DFT results

Compound; Space group; Method; ΔH_f [eV atom⁻¹]
Ba2N5W2; P2_1/c, no. 14; r²SCAN; -0.90
OsY2; I4/mmm, no. 139; r2SCAN+rVV10; -0.21
Ag4Ba3Cd4; Immm, no. 71; r²SCAN; -0.29
AuIn2Mg4; I4/mmm, no. 139; r2SCAN+rVV10; -0.27
Ga2Hf2In; P4/mbm, no. 127; r²SCAN; -0.41
Co2Gd; Fd-3m, no. 227; r²SCAN; -0.08
Bi16NbO48Sc15; P1, no. 1; r²SCAN; -2.49
La3Pd2Tl3; P-62m, no. 189; r2SCAN+rVV10; -0.69